Computed values

According to DFT (r2SCAN), an In atom (bonded to 6 O; 3.22 Å from the defect) at interstitial H (charge -1; as a hydroxyl; nearest metals Ga at 2.4 Å, In at 2.6 Å, In at 2.6 Å, Zn at 3.0 Å and Ga at 3.2 Å) in InGaZnO4 quenched into the amorphous state at 270 K ps⁻¹ (remark: such values missed their lab check, which had only other elements; a learned potential made the glass; it may ionize in a larger cell; metals trap two of the electrons, and in HSE06 such forms are almost never as stable as charge +1; includes a lasting rearrangement of the glass) has a QCC C_Q for In-115 of 139 MHz and a quadrupolar asymmetry parameter η_Q of 0.43. At the HSE06-D3(BJ)//r2SCAN+rVV10 level, the ligand transfer F* + SnCl4 → Cl* + SnFCl3, which hands Cl to a top Ga atom (originally bonded to 3 F and 2 O) on fluorinated β-Ga2O3(010) with 11.6 F/nm² (1.37 nm² cell) (remark: r2SCAN+rVV10 missed its lab check on barriers; a higher saddle may lie on the way; a lower path may exist; the barrier may be largely the molecule's release from another site; the surface is metastable, as it has a lower form) shows a forward activation barrier starting from the adsorbed reactant of 0.59 eV, an E_TS relative to the separated reactants of -0.74 eV, a transition-state energy relative to the adsorbed products of 0.73 eV and an E_a,overall (largest rise from any state to a later one, incl. desorption) of 1.37 eV.